Simulation summary

Crystal	Case	Method	Remark	Result
(101)-oriented alpha-cristobalite SiO2 with 4.9 Q3 Si-OH surface sites per nm²	band of the C-C stretch of CH bonded to two C and Ru (mixed with the bend of CH bonded to two C and Ru; the higher in wavenumber of 2 such; 2 modes per cell) at the reacting site after the step O-H* + RuCp2 → O-Ru(C5H5)* + CpH, 1.6 nm² supercell	rev-vdW-DF2	not checked against measurements; the product may have lower forms	per-cell infrared absorption intensity for light polarized normal to the surface 0.7 km/mol
hydroxylated α-Al2O3(0001) (15.3 bridging OH/nm²)	band of the Al-O stretch of O bonded to two Al and Hf (mixed with the Hf-O stretch of O bonded to two Al and Hf; one mode per cell) at the reacting site before the step O-H* + O-Hf(OH)3* → (O)2Hf(OH)2* + H2O (earlier: HfCl4 binds at O-H and loses Cl as HCl, then H2O replaces the grafted group's Cl with OH, releasing HCl (three times)), 1.4 nm² supercell	GGA-PBEsol	not checked against measurements; rough, from few k-points	infrared intensity per cell, sum of the two in-plane polarizations 220 km/mol
bare Si(001)-2×1	band of the bend of SiH bonded to two Cl and Ge (the higher in wavenumber of 2 such; one mode per cell) at the reacting site after the step SiH2Cl2(g) → SiHCl2* + H* (at the two atoms of one dimer (bare Ge and bare Ge)), 2.4 nm² supercell	GGA-PBEsol	not checked against measurements; the product may have lower forms	per-cell infrared absorption intensity for light polarized normal to the surface 0.3 km/mol
amorphous InGaZnO4 surface model (OH coverage = 6.9 nm⁻²)	band of the O-H stretch of hydrogen-bonded OH bonded to Ga and Hf (one mode per cell) at the reacting site after the step O-HfCl3* + H2O → O-HfCl2(OH)* + HCl (earlier: HfCl4 binds at O-H and loses Cl as HCl), 1.2 nm² supercell	GGA-PBEsol	not checked against measurements; one small patch, and a learned potential made the glass; other bonds also changed, which the equation doesn't show; the product may have lower forms	per-cell infrared absorption intensity for light polarized normal to the surface 7.8 km/mol
bare Ir(111)	band of the bend of IrH bonded to 9 Ir (the lower in wavenumber of 2 such; one mode per cell) at the reacting site after the step Pt(MeCp)Me3 → C9H15Pt* + H* (Pt(MeCp)Me3 dissociates at a C-H bond of the ring's methyl), 1.0 nm² cell	GGA-PBEsol	not checked against measurements; the product may have lower forms	per-cell infrared absorption intensity for light polarized normal to the surface 0.0 km/mol
Ru(0001) covered by a quarter monolayer of hcp-hollow O in a (2×2) structure	band of the symmetric Ru-C stretch of CH2 bonded to C and two Ru (mixed with the skeletal bend at CH2 bonded to C and two Ru; one mode per cell) at the reacting site after the step ZnEt2 → ZnEt* + Et*, 1.0 nm² supercell	GGA-PBEsol	not checked against measurements; the product may have lower forms	per-cell infrared absorption intensity for light polarized normal to the surface 0.0 km/mol
β-Si3N4(0001) with 6.0 NH2 and 6.0 NH per nm²	band of the symmetric N-H stretch of hydrogen-bonded NH2 bonded to Hf and Si (one mode per cell) at the reacting site after the step N-H* + HfI4 → N-HfI3* + HI, 1.5 nm² cell	GGA-PBEsol	not checked against measurements; the product may have lower forms	per-cell infrared absorption intensity for light polarized normal to the surface 0.0 km/mol